Calculations on Ir2 La1 O6 (space group No. 162) with DFT-HSE06 yield a calculated min. direct gap of 0.81 eV.
With DFT-HSE06, we obtain for Ag1 F6 Li1 (space group No. 148) a calculated min. direct gap of 3.42 eV and a calculated band gap in the presence of spin-orbit coupling of 3.41 eV.
With DFT-HSE06, we obtain for F6 K1 Os1 Rb1 (space group No. 149) a calculated min. direct gap of 2.29 eV.
Calculations on A-site-ordered spinel LiFeCr4O8 with DFT-HSE06 yield a calculated min. direct gap of 2.90 eV.
With DFT-HSE06, we obtain for Tl3Fe2PaO6 (space group P-3m1) a calculated min. direct gap of 2.44 eV and a calculated band gap in the presence of spin-orbit coupling of 2.21 eV.
With DFT-HSE06, we obtain for C11H9Cl2NO2 (space group No. 2) a calculated min. direct gap of 3.85 eV and a calculated band gap in the presence of spin-orbit coupling of 3.85 eV.
With DFT-HSE06, we obtain for SrCaSi (space group Pnma) a calculated min. direct gap of 0.86 eV and a calculated band gap in the presence of spin-orbit coupling of 0.85 eV.
With DFT-HSE06, we obtain for F5 Ni1 Sb1 (space group No. 2) a calculated min. direct gap of 5.36 eV and a calculated band gap in the presence of spin-orbit coupling of 5.34 eV.
With DFT-HSE06, we obtain for Nb1 O6 Ra2 Y1 (space group No. 225) a calculated min. direct gap of 4.50 eV, a calculated band gap in the presence of spin-orbit coupling of 4.48 eV and a calculated SOC-corrected minimum direct gap of 4.50 eV.
With DFT-HSE06, we obtain for Br6 Ge1 Hg1 Na2 (space group No. 146) a calculated min. direct gap of 3.04 eV, a calculated band gap in the presence of spin-orbit coupling of 2.95 eV and a calculated SOC-corrected minimum direct gap of 3.02 eV.
With DFT-HSE06, we obtain for Ce1 Na3 Sb2 Te6 (space group No. 12) a calculated min. direct gap of 2.00 eV.
With r2SCAN+rVV10, we obtain for Cs1 Hg1 I6 Sc1 (space group No. 5) a calculated min. direct gap of 2.09 eV and a calculated band gap in the presence of spin-orbit coupling of 1.88 eV.
Calculations on Cr2 Mn1 S2 Se2 (space group No. 216) with DFT-r2SCAN yield a calculated min. direct gap of 1.11 eV.
Calculations on C12H9BrN2 (space group No. 2) with DFT-HSE06 yield a calculated min. direct gap of 2.07 eV and a calculated band gap in the presence of spin-orbit coupling of 1.99 eV.
Calculations on Ac1 Rb2 S4 Sc1 (space group No. 10) with DFT-HSE06 yield a calculated min. direct gap of 3.02 eV, a calculated band gap in the presence of spin-orbit coupling of 2.97 eV and a calculated SOC-corrected minimum direct gap of 2.97 eV.
Calculations on Ba2 F8 V1 (space group No. 12) with DFT-HSE06 yield a calculated min. direct gap of 3.27 eV.
With DFT-HSE06, we obtain for C12H12Br2CuN2O3 (space group No. 2) a calculated min. direct gap of 3.84 eV.
Calculations on C12H18MoN6O3 (space group No. 148) with DFT-HSE06 yield a calculated min. direct gap of 4.95 eV and a calculated band gap in the presence of spin-orbit coupling of 4.90 eV.
Calculations on K1 O8 Se2 Y1 (space group No. 12) with DFT-HSE06 yield a calculated min. direct gap of 6.17 eV and a calculated band gap in the presence of spin-orbit coupling of 6.09 eV.
Calculations on F6 Pu1 Ti1 (space group No. 2) with DFT-HSE06 yield a calculated min. direct gap of 3.10 eV.
With DFT-HSE06, we obtain for Li3 Na1 O6 Te1 Zn1 (space group No. 5) a calculated min. direct gap of 4.84 eV, a calculated band gap in the presence of spin-orbit coupling of 4.66 eV and a calculated SOC-corrected minimum direct gap of 4.85 eV.
Calculations on Ag1 Co1 F4 (space group No. 65) with DFT-HSE06 yield a calculated min. direct gap of 2.25 eV.
Calculations on Ca1 Mn2 Mo1 O12 Ra4 (space group No. 160) with DFT-HSE06 yield a calculated min. direct gap of 3.36 eV and a calculated band gap in the presence of spin-orbit coupling of 3.31 eV.
With DFT-HSE06, we obtain for Au1 Mg1 Rb1 Se2 (space group No. 67) a calculated min. direct gap of 2.95 eV, a calculated band gap in the presence of spin-orbit coupling of 2.75 eV and a calculated SOC-corrected minimum direct gap of 2.79 eV.
With DFT-HSE06, we obtain for Fr2 Se2 Te1 V1 (space group No. 12) a calculated min. direct gap of 2.03 eV and a calculated band gap in the presence of spin-orbit coupling of 2.00 eV.
Calculations on Br8 K3 Mg1 Tl3 (space group No. 166) with DFT-HSE06 yield a calculated min. direct gap of 4.30 eV, a calculated band gap in the presence of spin-orbit coupling of 4.04 eV and a calculated SOC-corrected minimum direct gap of 4.04 eV.
With DFT-HSE06, we obtain for Rb2 S4 U1 (space group No. 139) a calculated min. direct gap of 1.38 eV, a calculated band gap in the presence of spin-orbit coupling of 0.98 eV and a calculated SOC-corrected minimum direct gap of 0.98 eV.
Calculations on Cs1 Tb1 Te2 (space group No. 194) with DFT-HSE06 (remark: 4f levels left out) yield a calculated min. direct gap of 2.75 eV, a calculated band gap in the presence of spin-orbit coupling of 1.62 eV and a calculated SOC-corrected minimum direct gap of 2.44 eV.
Calculations on Ag2 Li2 S4 Ti1 (space group No. 121) with DFT-HSE06 yield a calculated min. direct gap of 2.68 eV and a calculated band gap in the presence of spin-orbit coupling of 2.44 eV.
Calculations on C3H5NO2SZn (space group P212121) with DFT-HSE06 yield a calculated min. direct gap of 5.66 eV and a calculated band gap in the presence of spin-orbit coupling of 5.63 eV.
With DFT-HSE06, we obtain for kusachiite (copper bismuth oxide) a calculated min. direct gap of 3.26 eV and a calculated band gap in the presence of spin-orbit coupling of 3.05 eV. Measurements on Bi2CuO4 (P4/ncc) find a band gap of 1.7 eV.
With r2SCAN+U, we obtain for Ca1 F8 Li2 Mo1 (space group No. 82) a calculated min. direct gap of 3.69 eV.